crystal; system; theory; remark; result
5-cation-layer unsupported (110) slab of polar Pmn2_1 HfO2; 2 oxygen per 47 Å² of each face exchanged for 2 fluorine apiece, indices for lattice parameters 3.4, 5.1 and 3.8 Å; LDA on r²SCAN+rVV10 geometries; not checked against measurements; "E_surf (mean of both faces, relative to the crystal and free HF and H2O at 0 K) -0.1 J/m^2; relative energy ΔE with the bulk m-phase (P21/c) and isolated HF and H2O at 0 K as reference states 75.4 meV per cation; energy of the parent bulk crystal relative to the bulk monoclinic (P21/c) phase 101.0 meV per cation; oxygen-to-fluorine substitution energy of the bare film per O replaced by 2 F (reactant HF, byproduct H2O, negative if favorable) -2.426 eV; absolute vacuum-level difference between the two surfaces 0.00 eV"
a free-standing (001) film of 4 cation layers cut from polar orthorhombic (Pca21) ZrO2; polar axis c, 1×2 cell, with 1 × (O²⁻ added on the positive face and O²⁻ taken off on the negative face) per 53 Å² cell; one-shot HSE06 on r²SCAN+rVV10 orbitals and geometries; "not checked against measurements; it may have no barrier to the lower form; only metastable"; "E_surf (mean of both faces) 1.8 J/m^2; excess energy over the monoclinic bulk crystal (space group P21/c) 794.9 meV per cation"
slab model of the antipolar orthorhombic Pbca Hf0.5Zr0.5O2 (001) surface (free-standing, 6 cation layers); indices defined for lattice constants 10.0, 5.2, 5.1 Å, hafnium and zirconium occupying alternate planes, double-sided adsorption with 5 H2O per side in a 53 Å² cell; one-shot HSE06 on r²SCAN+rVV10 orbitals and geometries; the same calculation in r2SCAN+rVV10 missed its lab check; "E_surf (mean of both faces, relative to the crystal and free H2O at 0 K) -0.3 J/m^2; reaction energy per H2O taken up by the bare film (negative if exothermic) -1.312 eV"
substrate-free film of 6 cation layers cut parallel to (10-10) from a wurtzite-type AlN crystal (P63mc); cell: 2×1, cell area: 31 Å², NH3 uptake: 2 per face per cell; one-shot HSE06 on r²SCAN+rVV10 orbitals and geometries; not checked against measurements; "E_surf (mean of both faces, relative to the crystal and free NH3 at 0 K) 0.1 J/m^2; relative energy (bulk P63mc wurtzite plus free NH3 at 0 K set to zero) 13.1 meV per cation; reaction energy per NH3 taken up by the bare film (negative if exothermic) -2.197 eV"
unsupported 4-cation-layer slab model of the rutile (P42/mnm) TiO2 (110) surface; 2×1 cell, with 1 × (O replaced by 2 F) on each face per 38 Å² cell; LDA on r²SCAN+rVV10 geometries; not checked against measurements; "E_surf (mean of both faces, relative to the crystal and free HF and H2O at 0 K) 0.1 J/m^2; oxygen-to-fluorine substitution energy of the bare film per O replaced by 2 F (reactant HF, byproduct H2O, negative if favorable) -1.593 eV; absolute vacuum-level difference between the two surfaces 0.00 eV"